Simulation summary

DFT-PBEsol run on In5Te2SeS2 in R-3m, (11-20) surface, 6.2 Å film finished: work function = 4.6 eV